Computed values

Crystal & Symmetry & System & lab value & Method & Remark & Result \\
\hline
Pt3In2 & P63/mmc & Lu substituting for In (site 1 of 3), 1 in 16 & - & HISS & - & DOS within ~0.4 eV of E$_{F}$ 0.146 states/eV per atom \\
intermetallic Y$_{6}$RhZn & C2/m, No. 12 & - & - & vdW-DF-C09 & - & DOS within ~0.4 eV of E$_{F}$ 1.280 states/eV per atom \\
zirconium germanide (Zr$_{3}$Ge) & P1, No. 1 & - & - & AM05 & - & DOS within ~0.4 eV of E$_{F}$ 0.994 states/eV per atom \\
V11Ir & C2/m & neutral V vacancy (site 2 of 5), 24-atom cell & - & DFT (r2SCAN) & - & DOS within ~0.4 eV of E$_{F}$ 1.245 states/eV per atom \\
B1 TaC & - & zirconium incorporated on the tantalum sublattice (ZrTa), 1 out of 27 & - & DFT (r2SCAN) & - & DOS within ~0.4 eV of E$_{F}$ 0.298 states/eV per atom \\
Ti5V3Al2N6 & P3m1 & Hf substituting for Ti (site 3 of 5), 20% Hf & - & DFT (LDA) & - & DOS within ~0.4 eV of E$_{F}$ 0.486 states/eV per atom \\
intermetallic HfPt$_{9}$Sn$_{2}$ & P4/mmm, No. 123 & neutral vacant platinum site (VPt) (site 3 of 4), cell size N$_{atoms}$ = 24 & - & hybrid DFT (HSE06) & doubtful: the average over energy may be far from the value at the Fermi level itself, and can even change the other way & DOS within ~0.4 eV of E$_{F}$ 0.229 states/eV per atom \\
SrRh6GeAs3 & P-6m2 & - & - & r²SCAN+SOC & - & DOS within ~0.4 eV of E$_{F}$ 0.449 states/eV per atom \\
ordered W$_{0.5}$Mo$_{2.5}$Al & P$\bar{4}$m2, No. 115 & titanium incorporated on the tungsten sublattice (TiW), 1 out of 4 & - & HSEsol & - & DOS within ~0.4 eV of E$_{F}$ 0.314 states/eV per atom \\
Nb2VAu & P4/mmm & Ta substituting for Nb, 25% Ta & - & hybrid DFT (HSE06) & - & DOS within ~0.4 eV of E$_{F}$ 0.699 states/eV per atom \\
PdPtPTe3 & C2/m & - & - & DFT-PBEsol & - & DOS within ~0.4 eV of E$_{F}$ 0.370 states/eV per atom; mixing energy relative to Pd$_{2}$PTe$_{3}$ and Pt$_{2}$PTe$_{3}$ in the P$\bar{3}$m1 structure 6.120 meV per atom \\
bismuth iron oxide (BiFeO$_{3}$) & R$\bar{3}$c, No. 167 & - & BiFeO3 (R3c): ordered moment 3.8 μB (for Fe, approximate) & DFT-PBEsol & - & DOS within ~0.4 eV of E$_{F}$ 0.624 states/eV per atom; spin polarisation near the Fermi level -60.31 %; maximum atom-resolved spin moment 2.734 Bohr magnetons \\